DFT results

formula	space group	system	theory	surface energy σ [J/m^2]
C₃O₆N₈	P2₁2₁2, orthorhombic	(010) surface plane	r2SCAN+rVV10	0.1
Ba₂RhAu intermetallic	Amm2, orthorhombic	(001) surface plane	r2SCAN+rVV10	0.5
ZrNiIr	P63/mmc	(11-20) surface, no spin	r²SCAN	2.2
InSiS₃	P1, triclinic	(20-1) surface plane	r2SCAN+rVV10	0.5
Hg₂SnGeAs₄	I-4, tetragonal	(102) surface plane	r2SCAN+rVV10	0.6
CaMg₂As₂ (calcium magnesium arsenide)	P-3m1, trigonal	(0001) surface plane	r²SCAN	0.7
Lu2MgS4	Fd-3m	(311) surface	r²SCAN	0.8
Ca₂MgPd₂ intermetallic	Immm, orthorhombic	(001) surface plane	r²SCAN	0.8
LaMgGa intermetallic	P-62m, hexagonal	(11-21) surface plane	PBEsol	1.0
SrLa₂Te₄ (strontium lanthanum telluride)	I-42d, tetragonal	(112) surface plane	r2SCAN+rVV10	0.7
AgCuHgGeTe₄	I-4, tetragonal	(103) surface plane	r²SCAN	0.3
BaSrCeZrO₆	P-1, triclinic	(001) surface plane	r²SCAN	1.0
TeSe₃O	P1, triclinic	(001) surface plane	r2SCAN+rVV10	0.2
HfVMo intermetallic	Imma, orthorhombic	(011) surface plane	r²SCAN	2.8
BaHfSi3O9	P-6c2	(11-20) surface	r²SCAN	1.5
ErMoO₄Br	P-1, triclinic	(100) surface plane	r²SCAN	0.4
SrCaPb intermetallic	Pnma, orthorhombic	(100) surface plane	r²SCAN	0.6
double perovskite La₂NiPtO₆	-	(11-3) surface plane	r²SCAN	1.5
Zn2GeSiAs4	I-4	(101) surface	r²SCAN	0.8
Mg2HgSe3	Cc	(101) surface	r2SCAN+rVV10	0.5
Sr₃Ga₃Ge₂TaO₁₄	P321, trigonal	(21-31) surface plane	r²SCAN	1.2
Ho2SnI2	P-3m1	(0001) surface	r2SCAN+rVV10	0.1
RbBaMn4As4	P4/mmm	(001) surface	r²SCAN	0.3
AuAlO2	R-3m	(01-15) surface	r²SCAN	1.3